First-principles data

- trigonal MoNb<sub>2</sub>P<sub>4</sub>Ta [P3m1]: LDA (VWN) density of states within about 0.2 eV of the Fermi energy 0.341 states/eV per atom
- tetragonal ordered AlAs<sub>0.2</sub>Sb<sub>0.8</sub> [I-4m2]: r2SCAN m<sub>h</sub>* (harmonic average over directions) 0.215 m_0, Hill-averaged shear modulus G<sub>H</sub> 34.30 GPa, E<sub>Hill</sub> 86.21 GPa, elastic constant C<sub>11</sub> 111.2 GPa, elastic constant C<sub>12</sub> 23.33 GPa
- tetragonal BaSi<sub>2</sub> [I4<sub>1</sub>/amd]: WC density of states within about 0.2 eV of the Fermi energy 0.305 states/eV per atom
- rhombohedral ordered In<sub>0.6</sub>Al<sub>0.4</sub>As [R3m], +3% uniaxial strain along [0001]: vdW-DF3-opt1 strain energy per atom 7.056 meV atom⁻¹, uniaxial stress (+ tensile, − compressive) 2.946 GPa
- wurtzite SZn, +1.5% shear strain between [0001] and [1-100]: PBEsol theoretical bandgap 2.14 eV; vs measured: unstrained SZn (2H, P63mc): band gap = 3.91 eV (2 K, gap at Gamma)
- orthorhombic AgIn<sub>2</sub>LaPt<sub>2</sub> [Cccm]: r2SCAN (remark: without LO-TO splitting) ω<sub>max</sub>(Γ) 218 cm-1
- Sn2GeSi [R3m], +3% biaxial strain in the (0001) plane: PET-OMAD-S (machine-learned potential) volume per atom 28.9 Å3/atom
- LiY2O3H [Immm]: PBEsol (remark: without LO-TO splitting) ω<sub>max</sub>(Γ) 1634 cm-1
- SrCaAu2Ga2 [P-3m1], -0.75% uniaxial strain along [1-100]: r2SCAN volume per atom 23.1 Å3/atom
- rhombohedral S<sub>2</sub>SeTeZn<sub>4</sub> [R3m]: LDA (remark: doubtful: it includes the strain energy of another functional's geometry) formation enthalpy -0.43 eV/atom
- trigonal Al<sub>2</sub>CaCu<sub>2</sub>Sc [P-3m1]: LAK volume per atom 19.7 Å3/atom
- Pb4CdTeSe4 [I4/m]: GFN1-xTB (tight binding) min. optical phonon freq. at Γ (imag. as negative) 34.31 cm-1
- tetragonal CaGa<sub>2</sub>NiPt [I-4m2]: PBEsol volume per atom 17.1 Å3/atom
- orthorhombic Cd<sub>4</sub>HgS<sub>4</sub>Te [Imm2]: PBEsol (remark: without LO-TO splitting) ω<sub>max</sub>(Γ) 271 cm-1
- tetragonal F<sub>4</sub>MgRbTl [I4mm], +2.4% biaxial strain in the (001) plane: r2SCAN (remark: doubtful: two programs disagree under PBEsol) longest Tl–X distance (X = first-shell neighbor) 2.947 Å
- rhombohedral Si<sub>6</sub>TbY<sub>2</sub> [R-3m]: PET-OMat-S (machine-learned potential) (remark: not the ground state) Hill-averaged shear modulus G<sub>H</sub> 15.23 GPa, E<sub>Hill</sub> 42.95 GPa, elastic constant C<sub>11</sub> 97.10 GPa, elastic constant C<sub>12</sub> 91.32 GPa, elastic constant C<sub>13</sub> 58.47 GPa, elastic constant C<sub>33</sub> 109.0 GPa